DFT results

Within Boltzmann equation in the hybrid HSE06, BaLaSmCuO5 in Cmmm, orthorhombic (temperature: 300) is found to have a HSE06 mean relative line width of the phonon modes at 300 K from the Peierls-Boltzmann equation of 3.74 % and a fractional contribution of the wave-like channel to κph at T = 300 K (BTE, HSE06 force constants) of 21.08 %.
anti-Ruddlesden–Popper Ca4As2O in I4/mmm, tetragonal (temperature: 300) was studied in Boltzmann equation in the hybrid HSE06, where its HSE06 mean relative line width of the phonon modes at 300 K from the Peierls-Boltzmann equation equals 13.66 %.
Within Boltzmann equation in the hybrid HSE06, MgNi2F6 in P-31m, trigonal (temperature: 300) is found to have a HSE06 mean relative line width of the phonon modes at 300 K from the Peierls-Boltzmann equation of 1.37 % and a fractional contribution of the wave-like channel to κph at T = 300 K (BTE, HSE06 force constants) of 4.25 %.
MgFeCrO4 in Imma (temperature: 300) was studied in Boltzmann equation in the hybrid HSE06, where its HSE06 mean relative line width of the phonon modes at 300 K from the Peierls-Boltzmann equation equals 1.01 % and its fractional contribution of the wave-like channel to κph at T = 300 K (BTE, HSE06 force constants) equals 1.44 %.
NiAsO3 in P-31m, trigonal (temperature: 300) was studied in Boltzmann equation in the hybrid HSE06, where its HSE06 mean relative line width of the phonon modes at 300 K from the Peierls-Boltzmann equation equals 1.50 % and its fractional contribution of the wave-like channel to κph at T = 300 K (BTE, HSE06 force constants) equals 1.00 %.
Ag2HgGeSe4 in I-42m, tetragonal (temperature: 300) was studied in Boltzmann equation in the hybrid HSE06, where its HSE06 mean relative line width of the phonon modes at 300 K from the Peierls-Boltzmann equation equals 8.30 %.
Ba6YMn(BO3)6 in P-1, triclinic (temperature: 300) was studied in Boltzmann equation in the hybrid HSE06, where its HSE06 mean relative line width of the phonon modes at 300 K from the Peierls-Boltzmann equation equals 2.70 % and its fractional contribution of the wave-like channel to κph at T = 300 K (BTE, HSE06 force constants) equals 16.39 %.
Within Boltzmann equation in the hybrid HSE06, Ba2SrTeO6 in R-3, rhombohedral (temperature: 300) is found to have a HSE06 mean relative line width of the phonon modes at 300 K from the Peierls-Boltzmann equation of 8.36 %.